DFT-HSE06 gives B on Si's site next to a vacancy of N in β-Si3N4 in P63/m (charge +1, spin 1/2, on the N site with 3 Si at a mean 1.73 Å, about Cs symmetry, nucleus: N with 3 Si at 1.70 to 1.75 Å, 1.7 Å from the atom with the most spin, mean of 2 alike) (remark: this charge is never the stable one) a smallest-magnitude principal value of the ¹⁴N hyperfine tensor of 5.37 MHz, a ¹⁴N principal hyperfine coupling constant (middle by magnitude) of 5.47 MHz, a largest-magnitude principal value of the ¹⁴N hyperfine tensor of 11.4 MHz and a core-polarization correction to the ¹⁴N Fermi-contact hyperfine coupling of -1.71 MHz.
DFT-HSE06 gives Al on N's site in wurtzite AlN in P63mc (charge -1, spin 1/2, about Cs symmetry, nucleus: N with 4 Al at 1.85 to 1.93 Å, 3.33 Å from the atom with the most spin, mean of 2 alike) a smallest-magnitude principal value of the ¹⁴N hyperfine tensor of 2.56 MHz, a ¹⁴N principal hyperfine coupling constant (middle by magnitude) of 2.72 MHz, a largest-magnitude principal value of the ¹⁴N hyperfine tensor of 5.20 MHz and a core-polarization correction to the ¹⁴N Fermi-contact hyperfine coupling of -0.61 MHz.
DFT-HSE06 gives N on O's site next to interstitial H in Si2N2O in Cmc21 (charge -1, spin 1/2, about Cs symmetry, nucleus: N with 3 Si at 1.70 to 1.77 Å, 1.77 Å from the atom with the most spin, mean of 2 alike) (remark: this charge is never the stable one) a smallest-magnitude principal value of the ¹⁴N hyperfine tensor of 21.0 MHz, a ¹⁴N principal hyperfine coupling constant (middle by magnitude) of 21.1 MHz, a largest-magnitude principal value of the ¹⁴N hyperfine tensor of 24.7 MHz and a core-polarization correction to the ¹⁴N Fermi-contact hyperfine coupling of -0.65 MHz.
DFT-HSE06 predicts that the F–vacancy complex (F_N–V_Ga) in wurtzite GaN in P6_3mc (charge 0, spin 1/2, about C1 symmetry, nucleus: N with 3 Ga at 1.92 to 1.93 Å, with the most spin) has a smallest-magnitude principal value of the ¹⁴N hyperfine tensor of -0.97 MHz, a ¹⁴N principal hyperfine coupling constant (middle by magnitude) of -1.03 MHz, a largest-magnitude principal value of the ¹⁴N hyperfine tensor of 114 MHz and a core-polarization correction to the ¹⁴N Fermi-contact hyperfine coupling of -39.2 MHz.